RPBE//r2SCAN+rVV10 gives the reaction C2H5O* → C2H5* + O* at a full inhibitor layer of ethanol (bound by EtOH → C2H5O* + ½ H2; 5.4 per nm²) on bare Co(0001) (1.47 nm² cell) (remark: r2SCAN+rVV10 missed its lab check on layers' densities and losses; the products may lie far above their lowest places) a reaction energy to the adsorbed products of 0.68 eV.
optB88-vdW//r2SCAN+rVV10 gives the reaction O-H* + HfCp(OMe)3 → O-Hf(C5H5)(OMe)2* + MeOH (HfCp(OMe)3 = (cyclopentadienyl)trimethoxohafnium) at a full inhibitor layer of acetic acid (bound by AcOH + OH* → C2H3O2* + H2O; 6.7 per nm²), less one molecule per cell, on OH-terminated amorphous HfO2 (6.7 OH nm⁻²) (1.19 nm² supercell) (remark: not checked against measurements; one patch of a glass that a learned potential made; other bonds change too) a reaction energy from the separated reactants to the separated products of -0.17 eV.
r2SCAN+rVV10 predicts that the reaction O-H* + Ru(chd)(CO)3 → O-Ru(CO)3(chd·H)* (Ru(chd)(CO)3 = tricarbonyl(1,3-cyclohexadiene)ruthenium) on amorphous WO3, OH coverage 4.1 nm⁻² (native WOx model) (1.46 nm² supercell) (remark: not checked against measurements; one patch of a glass that a learned potential made) has an E(adsorbed products) − E(separated reactants) of -0.87 eV.
r2SCAN+rVV10 gives the reaction Ru(tmm)(CO)3 → Ru(CO)3* + tmm* (Ru(tmm)(CO)3 = tricarbonyl(trimethylenemethane)ruthenium) on (0001) surface of ruthenium with all fcc hollow sites occupied by hydrogen atoms (1.01 nm² supercell) (remark: not checked against measurements) an E(adsorbed products) − E(separated reactants) of 0.41 eV.
ωB97M-V//r2SCAN+rVV10 gives the reaction O-H* + MoO2Cl2 → O-MoO2Cl* + HCl at a full inhibitor layer of octylphosphonic acid (bound by OctPO3H2 → OctPO3H2*; 4.5 per nm²) on OH-terminated amorphous Al2O3 (7.2 OH nm⁻²) (1.11 nm² supercell) (remark: not checked against measurements; one patch of a glass that a learned potential made; the reference layer relaxed to a lower form; the slab has a lower form) a reaction energy from the separated reactants to the separated products of 1.82 eV.
HSE06-D3(BJ)//r2SCAN+rVV10 gives the reaction Mo(C6H6)2 → Mo(C6H6)* + C6H6 on OH-terminated amorphous TiO2 (4.1 OH nm⁻²) (1.46 nm² supercell) (remark: not checked against measurements; a structure isn't fully relaxed; one patch of a glass that a learned potential made) a reaction energy from the separated reactants to the separated products of -0.03 eV.
rev-vdW-DF2//r2SCAN+rVV10 gives the reaction C6H6N* + H2 → aniline + H* at a full inhibitor layer of aniline (bound by aniline → C6H6N* + H*; 1.4 per nm²) on SiO2 (amorphous, dried, strained exposed Si, 1.4 free OH/nm²) (1.45 nm² supercell) (remark: r2SCAN+rVV10 missed its lab check on layers' densities and losses; one patch of a glass that a learned potential made; the slab has a lower form) an E(adsorbed products) − E(separated reactants) of 0.55 eV, a reaction energy from the separated reactants to the separated products of 1.06 eV, a ΔE, separated reactants → separated products, annealed surface of 0.87 eV and a by-product desorption energy of 0.51 eV.
rev-vdW-DF2//r2SCAN+rVV10 predicts that the reaction C4H10O3P* + H2 → BuPO3H2 + H* at a full inhibitor layer of butylphosphonic acid (bound by BuPO3H2 + OH* → PC4H10O3* + H2O; 3.4 per nm²) on a-MoO3 with 4.1 OH/nm² (Mo native oxide model) (1.46 nm² supercell) (remark: r2SCAN+rVV10 missed its lab check on layers' densities and losses; one patch of a glass that a learned potential made; the reference surface relaxed to a lower form) has a reaction energy from the separated reactants to the separated products of 1.80 eV.
optB88-vdW//r2SCAN+rVV10 gives the reaction [C6H6N]* + TiI4 → I* + [C6H6N]TiI3* at a full inhibitor layer of aniline (bound by aniline → C6H6N* + ½ H2; 4.5 per nm²) on bare TiN(100) (1.78 nm² cell) (remark: not checked against measurements; a product has no bond to the surface, and might desorb; other bonds change too) an E(adsorbed products) − E(separated reactants) of 0.00 eV.
rev-vdW-DF2//r2SCAN+rVV10 predicts that the reaction MoO2Cl2 → MoO2Cl* + Cl* at a full inhibitor layer of butanethiol (bound by BuSH → C4H9S* + ½ H2; 6.1 per nm²) on bare W(110) (1.48 nm² cell) (remark: not checked against measurements; the inhibitors move aside, over an unknown barrier) has an E(adsorbed products) − E(separated reactants) of -0.53 eV.
rev-vdW-DF2//r2SCAN+rVV10 gives the reaction Si-H* + MoO2Cl2 → Si-Cl* + MoHO2Cl on Si0.5Ge0.5(100)-(2×1), with one H on each dimer atom (1.22 nm² cell) (remark: not checked against measurements; one random arrangement of the alloy) an E(adsorbed products) − E(separated reactants) of 0.10 eV, a reaction energy from the separated reactants to the separated products of 0.48 eV and a by-product desorption energy of 0.39 eV.
r2SCAN+rVV10 predicts that the reaction MoH(C5H5)2* + H2 → MoH2(C5H5)2* + H* (with that H on an atom that held the fragment, and then MoC10H12 leaves to the gas) on a-Ta2O5 (4.7 OH/nm²) bearing O-MoH(C5H5)2* formed by O-H* + Cp2MoH2 → O-MoH(C5H5)2* + H2 (1.27 nm² supercell) (remark: not checked against measurements; one patch of a glass that a learned potential made; the precursor's own reaction is doubtful; the slab has a lower form) has an E(adsorbed products) − E(separated reactants) of -0.22 eV, a reaction energy from the separated reactants to the separated products of 1.13 eV and a by-product desorption energy of 1.35 eV.
rev-vdW-DF2//r2SCAN+rVV10 gives the reaction Mo(cht)(CO)3 → C10H7MoO3* + H* (by C-H scission, and then H2O leaves to the gas, taking the surface's OH with it; Mo(cht)(CO)3 = tricarbonyl(cycloheptatriene)molybdenum) on wurtzite CoO(0001) with 5.7 bridging OH per nm² (a model of cobalt's native oxide) (1.40 nm² cell) (remark: not checked against measurements; this method nearly closes the oxide's gap) an E(adsorbed products) − E(separated reactants) of -0.30 eV, a reaction energy from the separated reactants to the separated products of 0.48 eV and a by-product desorption energy of 0.79 eV.
optB88-vdW//r2SCAN+rVV10 predicts that the reaction [C7H5O2]* + MoCl5 → Cl* + [C7H5O2]MoCl4* at a full inhibitor layer of benzoic acid (bound by PhCOOH → C7H5O2* + ½ H2; 2.0 per nm²) on clean (110) surface of molybdenum (1.54 nm² supercell) (remark: not checked against measurements) has an E(adsorbed products) − E(separated reactants) of -1.77 eV.
optB88-vdW//r2SCAN+rVV10 predicts that the reaction Si-H* + Hf(NMe2)4 → Si-NMe2* + HfH(NMe2)3 (Hf(NMe2)4 = tetrakis(dimethylamido)hafnium) on β-Si3N4(0001) with a mixed termination of Si-H at 6.0 nm⁻² and NH at 6.0 nm⁻² (1.50 nm² supercell) (remark: not checked against measurements) has an E(adsorbed products) − E(separated reactants) of -0.12 eV, a reaction energy from the separated reactants to the separated products of 0.32 eV and a by-product desorption energy of 0.44 eV.
optB88-vdW//r2SCAN+rVV10 predicts that the reaction AlMe3 → AlMe2* + Me* (AlMe3 = trimethylaluminium) on amorphous RuO2 film on Ru(0001) bearing 3.8 OH/nm² (model of the native oxide on Ru) (1.57 nm² supercell) (remark: not checked against measurements; its electronic state is in doubt; one patch of a glass that a learned potential made) has an E(adsorbed products) − E(separated reactants) of -2.31 eV.
rev-vdW-DF2//r2SCAN+rVV10 predicts that the reaction Si(OH)(OtBu)3 → C12H27O4Si* + H* (by C-H scission; Si(OH)(OtBu)3 = tris(tert-butoxy)(hydroxy)silane) on bare Cu(111) (1.48 nm² cell) (remark: not checked against measurements) has a reaction energy with the products still adsorbed and the surface annealed, referenced to the separated reactants of -0.04 eV.
rev-vdW-DF2//r2SCAN+rVV10 gives the reaction [C6H6N]* + Ru(tmm)(CO)3 → [C6H6N]Ru(tmm)(CO)2* + CO (Ru(tmm)(CO)3 = tricarbonyl(trimethylenemethane)ruthenium) at a full inhibitor layer of aniline (bound by aniline → C6H6N* + H*; 3.6 per nm²), less one molecule per cell, on clean CoSi2(111) surface with Si-Co-Si trilayer termination (1.10 nm² supercell) (remark: not checked against measurements) an E(adsorbed products) − E(separated reactants) of -0.07 eV and a reaction energy from the separated reactants to the separated products of 1.43 eV.
HSE06-D3(BJ)//r2SCAN+rVV10 with a ωB97M-V cluster correction predicts that the reaction MoOCl4 → MoOCl4 (which only trades Cl with the surface, and is left with no bond to it) on silicon (100) surface, 2×1 dimer reconstruction, with one chlorine atom on each dimer atom (1.18 nm² supercell) (remark: not checked against measurements; a product has no bond to the surface, and might desorb) has an E(adsorbed products) − E(separated reactants) of -0.37 eV.
rev-vdW-DF2//r2SCAN+rVV10 predicts that the reaction Ru(dmbd)(CO)3 → Ru(dmbd)(CO)2* + CO (Ru(dmbd)(CO)3 = tricarbonyl(2,3-dimethylbutadiene)ruthenium) on wurtzite-phase ZnO(0001) hydroxylated to a coverage of 5.6 bridge-bonded OH per nm² (1.08 nm² supercell) (remark: not checked against measurements; the polar slab has an unscreened field) has an E(adsorbed products) − E(separated reactants) of 0.24 eV, a reaction energy from the separated reactants to the separated products of 0.46 eV and a by-product desorption energy of 0.22 eV.
RPBE//r2SCAN+rVV10 gives the reaction Hf(OiPr)4 → C12H27HfO4* + H* (by C-H scission; Hf(OiPr)4 = tetraisopropoxohafnium) on bare Pt(111) (1.67 nm² cell) (remark: not checked against measurements; its electronic state is in doubt) a reaction energy with the products still adsorbed and the surface annealed, referenced to the separated reactants of 0.73 eV.
optB88-vdW//r2SCAN+rVV10 predicts that the reaction Ru(dmbd)(CO)3 → Ru(dmbd)(CO)2* + CO (Ru(dmbd)(CO)3 = tricarbonyl(2,3-dimethylbutadiene)ruthenium) on a-Si2N2O with NH2, OH and NH surface densities of 1.7, 3.4 and 3.4 nm⁻² (1.18 nm² supercell) (remark: not checked against measurements; its edge-sharing tetrahedra may be unusually reactive; one patch of a glass that a learned potential made; the slab has a lower form) has an E(adsorbed products) − E(separated reactants) of 0.44 eV, a reaction energy from the separated reactants to the separated products of 0.70 eV and a by-product desorption energy of 0.26 eV.